Calculated properties

Within rev-vdW-DF2, RhCl3 adsorbed on Rh(111) precovered with 7.9 NH per nm² (1.01 nm² cell) is found to have a net adsorbate charge (Bader partitioning of the electron density) of -0.76 e, a work function shift upon adsorption of 2.34 eV and a highest-frequency harmonic mode of the adsorbate of 302 cm^-1.